Computed values

According to r2SCAN on r2SCAN+rVV10 geometries, the reaction Mg-O + HCl → Mg-Cl + H-O of one molecule with one Mg-O bond in a-MgSiO₃ (lowest located in a site search for this bond type) (remark: the same calculation in r2SCAN+rVV10 missed its lab check on reaction energies; a learned potential made the glass; the search is unsure in glasses with a metal; the attacked bond doesn't fully break) has a ΔE_rxn (vs. free molecule + empty glass, negative = favourable) of -1.41 eV.
At the optB88-vdW//rev-vdW-DF2 level, the reaction Pt(CH3)2(cod)* → Pt(CH3)(cod)* + CH3* on Pt(111) (cod: 1,5-cyclooctadiene) (remark: this method puts whole depositions too far uphill) shows an energy change of the surface reaction, each species adsorbed on its own of -0.59 eV.
At the RPBE//rev-vdW-DF2 level, the reaction HfH(cyclo[CCHCHCHCH])Cp(NH)Cl* → HfH(cyclo[CCHCHCHCH])(NH)Cl* + (Cp)* on Hf/N-terminated HfN(100) (remark: this method puts whole depositions too far uphill) shows an energy change of the surface reaction, each species adsorbed on its own of 0.38 eV.
According to r2SCAN on r2SCAN+rVV10 geometries, the reaction Al-O + HCl → Al-Cl + H-O of one molecule with one Al-O bond in a-LaAlO₃ (one reaction site chosen for a low transition state: 1.74 Å bond, attacked Al 4-fold coordinated by O, leaving O linked to 2 Al and 1 La, making angles of 114° and 139° with the bond) (remark: the same calculation in r2SCAN+rVV10 missed its lab check on reaction energies; a learned potential made the glass; other bonds change too; the search is unsure in glasses with a metal; the molecule falls apart with no barrier; the attacked bond doesn't fully break) has a ΔE_rxn (vs. free molecule + empty glass, negative = favourable) of -0.44 eV.
According to r2SCAN+rVV10, the etch step (*Ge)GeH2F → *GeF + GeH2(g) (GeH2 leaving) on H-terminated Ge(111) (one H per surface Ge atom) (simulation box with 1.25 nm² in-plane area) (remark: this method missed its lab check on desorption) has a reaction energy for infinitely separated products of 2.40 eV.
According to r2SCAN+rVV10//rev-vdW-DF2, the surface reaction HI_ad → H_ad + I_ad on Rh(111) in the presence of 7.0 preadsorbed Cl per nm² (slab area 1.01 × 10⁻¹⁴ cm² per cell) (remark: not checked against measurements; an adsorbed state may be short-lived; the slab's lower magnetic state isn't used) has an energy change of the surface reaction, each species adsorbed on its own of -0.97 eV.
At the r2SCAN+rVV10 level, the ligand transfer F* + BCl3 → Cl* + BFCl2, which hands Cl to a top Sn atom (originally bonded to 6 F; already with 2 Cl in place of as many F) on SnF₄(001) (periodic surface cell, 1.65 nm² in area) (remark: not checked against measurements; the product has a lower form) shows a ΔE (separated reactants → separated products) of 0.24 eV.
According to rev-vdW-DF2, the surface reaction SiF₃_ads → SiF₂_ads + F_ads on Ti₅Si₃(0001), Si/Ti termination (remark: not checked against measurements; the program warned about an electronic state) has an energy change of the surface reaction, each species adsorbed on its own of -0.90 eV.
At the r2SCAN+rVV10//rev-vdW-DF2 level, the surface reaction PH₃_ads → PH₂_ads + H_ads on RuAl(110), Al/Ru termination (remark: not checked against measurements; the slab's lower magnetic state isn't used) shows an energy change of the surface reaction, each species adsorbed on its own of -1.22 eV.
According to rev-vdW-DF2, the reaction SiH2Cl2* → SiHCl2* + H* on Si-terminated Mo3Si(110) precovered with 3.7 N(CH3)2 per nm² (1.35 nm² cell) (remark: not checked against measurements; the layer rearranges into a higher form than its reference, and a lower one may exist; the search may have missed a lower arrangement of the layer) has an energy change of the surface reaction, each species adsorbed on its own of 0.14 eV.
According to r2SCAN+rVV10//rev-vdW-DF2, cyclo[C(CH₂CH₃)CH₂CH₂CH₂CH]* -> cyclo[C(CH₂CH₃)CH₂CH₂CHCH]* + H* on Al-terminated Ni₂Al₃(10-11) (remark: not checked against measurements) has an energy change of the surface reaction, each species adsorbed on its own of -0.07 eV.
According to r2SCAN+rVV10, the etch step (*O)GeCl4 → the surface without it + GeCl4(g) (GeCl4 leaving; once the site has reacted with 4 HCl) on clean rutile-type GeO₂(110) (simulation box with 1.07 nm² in-plane area) (remark: not checked against measurements; sensitive to the slab's thickness) has a reaction energy for infinitely separated products of 0.35 eV.
At the r2SCAN on r2SCAN+rVV10 geometries level, the reaction Si-N + CH3OH → Si-OCH3 + H-N of one molecule with one Si-N bond in amorphous SiOCN with 11% H (modelled as Si40O40N18C10H14) (mean over 3 typical bonds) (remark: the same calculation in r2SCAN+rVV10 missed its lab check on reaction energies; the glass is a bond-switching model; at some sites the attacked bond doesn't fully break) shows a ΔE_rxn (vs. free molecule + empty glass, negative = favourable) of 1.57 eV.
According to RPBE//rev-vdW-DF2, the reaction Co(CH₃N(CH₂)CH₂CH₂N(CH₃)CH₃)Cl₂* → CoCl₂* + CH₃N(CH₂)CH₂CH₂N(CH₃)CH₃* on Co/Si-terminated CoSi₂(110) (remark: this method puts whole depositions too far uphill) has an energy change of the surface reaction, each species adsorbed on its own of -0.18 eV.
At the rev-vdW-DF2 level, the cleavage of one H atom from adsorbed CH₃CHCH₂ to form CH₃CHCH* and H* on the Sc/Si termination of ScSi(010) (axes chosen so that c < a < b) (remark: not checked against measurements) shows an energy change of the surface reaction, each species adsorbed on its own of -0.01 eV.
At the rev-vdW-DF2 level, the reaction SiH3CH3* → CH3* + SiH3* on Ni-terminated δ-Ni2Si(100) (axes b < a < c) precovered with 7.6 CH3 per nm² (1.05 nm² cell) (remark: not checked against measurements; the layer rearranges into a higher form than its reference, and a lower one may exist; the search may have missed a lower arrangement of the layer) shows an energy change of the surface reaction, each species adsorbed on its own of 1.31 eV.
According to RPBE//rev-vdW-DF2, the reaction AlH(N(CH3)3)* → Al(N(CH3)3)* + H* on Al/Cu-terminated θ-CuAl2(101) (remark: this method puts whole depositions too far uphill) has an energy change of the surface reaction, each species adsorbed on its own of -0.25 eV.
According to optB88-vdW//rev-vdW-DF2, Al(CH₃)₃Cl* dissociation into Al(CH₃)₂Cl* and CH₃* on Mo(321) (remark: this method puts whole depositions too far uphill) has an energy change of the surface reaction, each species adsorbed on its own of -1.38 eV.
According to HSE06-D3(BJ)//r2SCAN+rVV10, the reaction O-H* + O-Zr(NMe2)3* → (O)2Zr(NMe2)2* + HNMe2 (later ligand exchange; following O-H* + Zr(NMe2)4 → O-Zr(NMe2)3* + HNMe2; the grafted Zr is bonded to one O and one OH of the surface) on hydroxylated α-cristobalite SiO₂(101) (single silanols, 4.9 OH/nm²) (simulation box cross-sectional area: 1.63 nm2) (remark: not checked against measurements; the starting surface has a lower form) has a ΔE_rxn (to separated products) of -0.26 eV, an E_rxn to the separated products, at the best site found of -0.37 eV, a reaction energy with the products still adsorbed of -1.09 eV and a ΔE_des (gaseous product) of 0.83 eV.
According to RPBE//rev-vdW-DF2, the elementary step Al(CH₃)₃* → Al(CH₃)₂* + CH₃* on Al₃Sc(111) (Al/Sc termination) precovered with 5.2 I per nm² (slab area 1.16 × 10⁻¹⁴ cm² per cell) (remark: this method puts whole depositions too far uphill; the layer rearranges into a higher form than its reference, and a lower one may exist) has an energy change of the surface reaction, each species adsorbed on its own of 0.22 eV.
According to RPBE//rev-vdW-DF2, the reaction of adsorbed ZrBr₄ with adsorbed AlH₂ to adsorbed AlH₂Br and adsorbed ZrBr₃ on Al-terminated D0₂₃-ZrAl₃(110) (remark: this method puts whole depositions too far uphill) has an energy change of the surface reaction, each species adsorbed on its own of 0.05 eV.
According to r2SCAN+rVV10//rev-vdW-DF2, the CH₂C(C)CH₂* → CH₂C(C)CH* + H* step on a η2-CuAl(001) slab with Al/Cu termination, Miller indices referred to axes b < c < a (remark: not checked against measurements) has an energy change of the surface reaction, each species adsorbed on its own of 1.38 eV.
At the r2SCAN+rVV10//rev-vdW-DF2 level, the reaction Ni(iPr-amd)* → Ni(CH3CH(CH2)NC(CH3)NCH(CH3)CH3)* + H* on Ni/Si-terminated NiSi(010) (axes b < a < c) (iPr-amd: N,N'-diisopropylacetamidinate) (remark: this method puts whole depositions too far uphill) shows an energy change of the surface reaction, each species adsorbed on its own of -0.81 eV.
According to r2SCAN+rVV10//rev-vdW-DF2, the reaction SiHI3* → SiI3* + H* on Si-terminated HfSi(210) (axes b < c < a) (remark: not checked against measurements; an adsorbate has partly split) has an energy change of the surface reaction, each species adsorbed on its own of -0.29 eV.